Computed values

Compound; Method; Remark; Result
RhF5 adsorbed on Si-terminated MnP-type RhSi(011) (axes b < a < c); optB88-vdW//rev-vdW-DF2; the same calculation in rev-vdW-DF2 missed its lab check on binding energies; "harmonic free energy of adsorption at 10 Pa (200 °C) -5.55 eV; harmonic free energy of adsorption at 10 Pa (300 °C) -5.27 eV; harmonic free energy of adsorption at 10 Pa (400 °C) -4.99 eV"
the reaction SiCl3N(C(CH3)(NCH3))(CH3)* → SiCl2N(C(CH3)(NCH3))(CH3)* + Cl* on Si-terminated IrSi(011) (axes b < a < c); RPBE//rev-vdW-DF2; "not checked against measurements; a lower, chelated state may have been missed"; reaction energy (each species adsorbed separately) -1.79 eV